DFT results

- Ta2AlC (space group P63/mmc), Mn migration by the interstitial mechanism: r2SCAN meta-GGA Mn magnetic moment at the saddle point 2.83 μB, relaxation volume at the saddle point 11.2 Å³, closest Mn-Al contact in the saddle-point configuration 2.27 Å, closest Mn-Ta contact in the saddle-point configuration 2.75 Å
- interstitial O in amorphous In-Ga-Zn oxide (In:Ga:Zn = 5:1:6), at a site where it rests at charge 0 as a peroxide ion, with O bonded to In at 2.17 Å, Zn at 2.21 Å, In at 2.55 Å, and O bonded to In at 2.13 Å, In at 2.38 Å, In at 2.41 Å: HSE06 hybrid DFT (remark: a learned potential made the glass; not checked against measurements, and a related check on crystals missed; the RPA puts such levels lower in energy; one site in one model) (0/2-) transition level below the conduction band 0.75 eV
- TiN(111)/o-Hf0.5Zr0.5O2/TiN(111) heterostructure with extra O at an areal density of 5.6 nm⁻², O atom (bonded to 2 Hf at 2.01 to 2.63 Å, 1 Zr at 2.13 Å and 1 La at 2.26 Å; bonded to the added La; 4.0 Å into the orthorhombic Hf0.5Zr0.5O2 from the electrode's outer plane that the polarization points away from) at La on Zr's site (2.9 Å into the orthorhombic Hf0.5Zr0.5O2 from the electrode's outer plane that the polarization points away from) in a stack: LAK ΔSCF on r2SCAN geometries (remark: atoms' shifts narrowly missed their lab check; one small model of the interface; the oxide has a head-to-head domain wall; the shift's zero is unsure by a few tenths of an eV) O 1s core-level binding-energy shift relative to the mean line 3 to 5.5 Å from the metal in the defect-free orthorhombic Hf0.5Zr0.5O2 -0.65 eV
- reaction Rh(acac)(CO)2* → Rh(CH3C(O)CHC(CH2)O)(CO)2* + H* on Rh(211) precovered with 11.2 H per nm², 1.78 nm² cell, acac: acetylacetonate: harmonic transition-state theory on rev-vdW-DF2 (remark: this method missed its lab check on clean surfaces' barriers; the barrier may be too high, as the path starts above the reactants' lowest state; may be too fast, as any rise to the separated fragments isn't counted) log10(kf/s⁻¹) at 200 °C 5.0, log10(kf/s⁻¹) at 300 °C 6.3, log10(kf/s⁻¹) at 400 °C 7.1, common logarithm of the reaction probability per surface collision from the gas phase at 300 °C, layer blocking not included 0.0
- hydroxylated wurtzite ZnO(10-10) with 3.0 terminal OH, 3.0 bridging OH and 3.0 H2O per nm², Hf atom (in C8H25HfN4; bonded to 4 N, and to O of the surface) of reacted Hf(NMe2)4 (turned into C8H25HfN4 (with H from the slab, on O)), areal coverage of 0.75 per square nanometer: PBEsol ΔSCF on r2SCAN+rVV10 geometries (remark: not checked against measurements; other products may be lower; less sure for a transition metal in a compound) change in hafnium 4f7/2 binding energy from Hf bound to 4 N in tetrakis(dimethylamino)hafnium gas -0.19 eV
- amorphous phase of GeO2, reaction Ge-O + CH3OH → Ge-OCH3 + H-O of one molecule with one Ge-O bond, attack on the Ge of an GeO4 unit at one 1.75 Å bond chosen for a low saddle point, leaving O shared by 2 Ge with a bridging angle of 113°: PBE0-D3(BJ) on r2SCAN+rVV10 geometries (remark: barely checked against measurements; a learned potential made the glass; probably about 0.2 eV too low, to judge by coupled cluster on molecules; the attacked bond doesn't fully break) energy of the activated complex relative to the free gas and the bare glass -0.07 eV, activation barrier ΔE‡ referenced to the molecule's most stable precursor state at the bond 0.54 eV
- amorphous In-Ga-Zn oxide (In:Ga:Zn = 3:2:1), H atom (of a hydroxyl; nearest O at 0.993 and 1.73 Å; its O has Zn at 2.04 Å (which has 5 O), Zn at 2.15 Å (3 O), In at 2.51 Å (6 O)) at interstitial H (charge -1; as a hydroxyl; nearest metals Zn at 2.2 Å, Zn at 2.4 Å, Zn at 2.5 Å, In at 3.0 Å and In at 3.1 Å): LAK on r2SCAN geometries (remark: such values missed their lab check, which had only other elements; a learned potential made the glass; the structure isn't a minimum in HSE06; it may ionize in a larger cell; metals trap two of the electrons, and in HSE06 such forms are almost never as stable as charge +1) C_Q (e²qQ/h) of ²H 0.214 MHz, EFG asymmetry parameter η 0.09
- the reaction H2O* → OH* + H* on Mo(110) precovered with 6.2 I per nm², 1.12 nm² cell: rev-vdW-DF2 (remark: this method missed its lab check on clean surfaces' barriers) reaction barrier measured from the adsorbed reactant 0.62 eV, reverse barrier height, Eb,rev, from products at infinite separation on the surface 1.73 eV, difference in gas-referenced transition-state energy between the covered and clean surfaces (covered − clean) 0.43 eV
- SiH3SiHSiH3 adsorbed on the NiSi (010) facet terminated by nickel and silicon (b axis shortest, c axis longest): RPBE//rev-vdW-DF2 (remark: the same calculation in rev-vdW-DF2 missed its lab check; the surface itself rearranges; an adsorbate has partly split; some starts fell apart, so it may be short-lived) formation energy ΔEf with respect to gaseous SiH4 and H2 -0.77 eV
- In2O3 (amorphous), In atom (neighbours O at 2.02, 2.05, 2.06 and 2.10 Å; nearest metal In at 3.20 Å; 2.22 Å from the defect) at an O vacancy (charge +2; the missing O was bonded to 3 In; nearest metals In at 2.2 Å, In at 2.4 Å, In at 2.6 Å, In at 3.0 Å and In at 3.4 Å): HSE06 on r2SCAN geometries (remark: such values missed their lab check, which had only other elements; a learned potential made the glass) ¹¹⁵In quadrupole coupling C_Q (eQV_zz/h) -220 MHz, EFG asymmetry parameter η 0.77
- α-GaN, Mn on the Ga site next to Si on the Ga site, charge 0, Cs symmetry, local vibrational mode: the 2nd highest of 8: r2SCAN meta-GGA (remark: may lie within the host's longitudinal optical band) fractional contribution to the mode's kinetic energy from the larger contributor of 2 nitrogen atoms 1.78 Å from the defect's silicon 0.37, mode kinetic energy fraction on the defect Si 0.23, proportion of the vibrational mode's kinetic energy carried by an N neighbour 1.78 Å away from the Si of the defect (lesser share of 2 such neighbours) 0.14, tilt of the defect Si atom's oscillation direction away from the c-axis 84 °
- mono-Br-terminated Si(100)-(2×1) (one Br bonded to each dimer atom), etch step (*Si)2SiBr2 + Cl(g) → (*Si)SiBr2Cl + *Si• (Cl• breaking the Si-Si back bond; once the site has reacted with 1 Br2), cell area 1.18 nm²: HSE06-D3(BJ)//r2SCAN+rVV10 (remark: this method missed its lab check on barriers; includes the strain of a crowded layer; its electronic state is in doubt; one ligand starts as a bridge to another atom; other bonds change too; semilocal DFT tends to lower or remove radicals' barriers) E(TS) − E(adsorbed state) 0.38 eV, reverse barrier 2.05 eV
- layer of atomic H on the N-terminated ε-TaN(10-11) surface, hydrogen coverage 9.5 nm⁻²: r2SCAN+rVV10 on rescaled rev-vdW-DF2 geometries (remark: the same calculation in rev-vdW-DF2 missed its lab check on pure metals) average adsorption energy per H atom with respect to ½ H2(g), negative for exothermic adsorption -0.77 eV
- one Mn interstitial in organosilicate glass (SiCOH) with one CH3 per Si, +1 charge state, average over supercells: DD-PBE0 on r2SCAN geometries (remark: not checked against measurements; the glass is a bond-switching model) diffusion barrier for 10 Å of travel starting at the global-minimum site 1.03 eV
- W (space group Pm-3n, #223), interstitial Be: r2SCAN meta-GGA QTAIM atomic charge q(Be) 1.19 e, magnetic moment on the Be atom 0 μB, relaxation volume 9.5 Å³, minimum Be-W distance 2.02 Å
- a-GaZnO (Ga:Zn = 5:1), Zn atom (bonded to 4 O; 3.20 Å from the defect) at an O vacancy holding two H (charge 0; as two H on metals; the missing O was bonded to 3 Ga; nearest metals Ga at 1.7 Å, Ga at 1.9 Å, Ga at 2.1 Å, Zn at 2.9 Å and Ga at 3.0 Å): r2SCAN meta-GGA (remark: such values missed their lab check; a learned potential made the glass) QCC C_Q for Zn-67 -22.8 MHz, EFG asymmetry parameter η 0.81